At the PBEsol on HSE06 geometries level, B_Si in α-quartz silicon dioxide [P3221] (charge +1, spin 1, about C2 symmetry, nucleus: O with 2 Si at 1.60 to 1.62 Å, 3.49 Å from the atom with the most spin, mean of 2 alike) (remark: a lower, rearranged state exists; HSE06, which gave the structure, may spread the hole too far) shows an isotropic ¹⁷O hyperfine coupling a of -2.45 MHz, an axial ¹⁷O hyperfine coupling b (A∥ = a + 2b) of -3.38 MHz, a quadrupole coupling eQVzz/h of ¹⁷O of -4.94 MHz and a net spin on the atom (in its Voronoi cell) of 0.041 electrons.

At the transition-state theory on HSE06-D3(BJ)//r2SCAN+rVV10 level, the reaction AcOH → OAc* + H* (by O-H scission; AcOH = acetic acid) on Cu2O(100) with 5.6 bridging OH per nm² (a model of copper's native oxide) (1.43 nm² cell, gas at 10 Pa) (remark: r2SCAN+rVV10 missed its lab check on sticking probabilities; with estimated vibrations) shows a log10 of the rate constant of the reaction from the adsorbed state in s⁻¹ (250 °C) of 8.2.

According to harmonic transition-state theory on RPBE//rev-vdW-DF2, the decomposition of surface-bound CHNH to surface-bound CH and NH on silicon-terminated NiSi2(111) (remark: the surface itself rearranges) has a log10 of the forward rate constant in s⁻¹ (200 °C) of -6.6, a log10 of the forward rate constant in s⁻¹ (300 °C) of -3.1, a log10 of the forward rate constant in s⁻¹ (400 °C) of -0.7 and a log10 of the backward rate constant in s⁻¹ (300 °C, per site at unit coverages) of 1.5.

At the PBE0-D3(BJ)/SMD//B3LYP-D4 level, the aqueous cleavage of the Si-H bond of Si(GeH3)2(SiH3)-H (a cluster model of SiGe) by water (3 further explicit waters, in pure water, associative path) (remark: this method missed its lab check; the change with temperature is unreliable) shows a log10 of the Eyring rate per bond in s⁻¹ (80 °C, in pure water) of -7.6 and a log10 of the Eyring rate per bond in s⁻¹ (160 °C, in pure water) of -5.4.

According to transition-state theory on rev-vdW-DF2//r2SCAN+rVV10, the reaction O-H* + MoO2Cl2 → O-MoO2Cl* + HCl at a full inhibitor layer of (dimethylamino)trimethylsilane (bound by SiMe3(NMe2) + H* → SiC3H9* + C2H7N; 3.9 per nm²), less one molecule per cell, on non-crystalline Ta2O5 with 4.7 surface OH groups per square nanometer (cell footprint 1.27 nm², gas pressure set to 10 Pa) (remark: not checked against measurements; one patch of a glass that a learned potential made; the slab has a lower form; with estimated vibrations) has a log10 of the net rate per site in s⁻¹, ignoring competing reactions (250 °C) of -2.5, a log10 of the net rate per site in s⁻¹, ignoring competing reactions (400 °C) of -2.1 and a log10 of the net rate per site in s⁻¹, ignoring competing reactions (550 °C) of -1.7.

According to ωB97M-V/SMD//B3LYP-D4, the aqueous cleavage of the Ti-O bond of Ti(OH)3-OSi(OH)3 (a cluster model of a silicate of Ti) by OH⁻ (3 further explicit waters, etchant at 1 mol/L, hydrolysis) (remark: this method missed its lab check; the vibrations don't confirm a saddle; the metal has fewer neighbors than in many solids, so may react far more easily than its film; the metal may hold too few waters; ωB97M-V's barriers on metals are below measured ones; forms with a further bridge, which can be much lower, were left out) has a Gibbs energy barrier at 25 °C (largest rise from the reactants or any minimum reached first) of 41.0 kJ/mol and a log10 of the Eyring rate per bond in s⁻¹ (25 °C, 1 mol/L of etchant) of 5.6.

At the RPBE on rescaled rev-vdW-DF2 geometries level, substitutional In at the Ru site 4.3 Å below the Al-terminated RuAl(100) surface (remark: the same calculation in rev-vdW-DF2 missed its lab check on pure metals) shows a substitution energy (In taken from gaseous InH3 minus 3/2 H2, Ru returned to solid Ru) of -0.48 eV.

According to r2SCAN+rVV10//rev-vdW-DF2, AlF on Mo(321) (1.11 nm² of surface per periodic cell) (remark: not checked against measurements) has a mean adsorption energy per adsorbate (negative if bound) (0.9 per nm²) of -3.59 eV, a mean adsorption energy per adsorbate (negative if bound) (5.4 per nm²) of -3.85 eV, a mean adsorption energy per adsorbate (negative if bound) (10.8 per nm²) of -3.75 eV, a mean adsorption energy per adsorbate (negative if bound) (12.6 per nm²) of -3.62 eV, a mean adsorption energy per adsorbate (negative if bound) (14.4 per nm²) of -3.55 eV and a mean adsorption energy per adsorbate (negative if bound) (16.2 per nm²) of -3.52 eV.